Computed values

Compound & System & Functional & Remark & ¹⁷O QCC (C_Q) [MHz] \\
\hline
amorphous 2:1:3 indium-gallium-zinc oxide & O atom (bonded to 1 In, 1 Ga and 1 Zn; 3.07 Å from the defect) at an O vacancy (charge +2; the missing O was bonded to 2 Ga and 2 Zn; nearest metals Ga at 2.1 Å, Zn at 2.2 Å, Zn at 2.4 Å, Ga at 2.4 Å and Zn at 3.2 Å) & LAK on r2SCAN geometries & such values missed their lab check; a learned potential made the glass & 5.38 \\
amorphous GaZnO_x (Ga/Zn = 5/1) & O atom (bonded to 2 Ga and 1 Zn at 1.84 to 2.01 Å), melt-quench model no. 5, without defects & LAK on r2SCAN geometries & such values missed their lab check; a learned potential made the glass & 5.27 \\